Formula	Space group	Method	Result
Tl2TiO2F2	I4/mmm	HSE06	computed direct band gap 3.40 eV; calculated density 7.14 g cm⁻³
beta-CsCoO2	-	r2SCAN+U	computed direct band gap 1.82 eV